Simulation summary

compound, space group, system, method, remark, result
gaseous Nb(NtBu)(NEt2)3, -, name: (tert-butylimido)tris(diethylamido)niobium (TBTDEN), ωB97X-D3(BJ), -, distance from the Nb centre to the nearest ligand N atom 1.750 Å; longest centre–ligand distance r_max(Nb–N) 2.005 Å; smallest N–Nb–N valence angle 107 degrees; largest N–Nb–N bond angle 112 degrees
NbN, "Fm-3m, No. 225", "in tension along [111], other stresses relaxed", r²SCAN, "in r2SCAN the structure is unstable, or nearly so, even before it's strained", shortest interatomic distance d(Nb–N) at the highest stress for pairs that were neighbours before straining 2.54 Å; longest Nb-N distance at maximum stress among pairs that are neighbours in the undeformed lattice 2.54 Å